Crystal & Space group & Method & Shortest As–O bond length [angstrom] & Shortest Sc–O bond length [angstrom] & Shortest Ca–O bond length [angstrom] \\
\hline
CaScO(AsO$_{4}$) & C2/c & r2SCAN meta-GGA & 1.69 & 1.97 & 2.17 \\